| Compound | Symmetry | Method | Result | measured |
|---|---|---|---|---|
| Ga5InNPSb4 | #25 | GGA-PBEsol | V/N 24.3 Å³/atom | - |
| tetragonal scheelite VBiO4 | - | GGA-PBEsol | a-axis length 5.112 Å; unit cell dimension c 11.57 Å; density 7.117 g/cm3; mean distance to the closest neighbouring atom 1.843 Å | a = 5.147, c = 11.722 Å (tetragonal scheelite type); VBiO4 (pucherite, Pbcn): density = 6.63 g/cm³ (calculated from unit cell, X-ray) |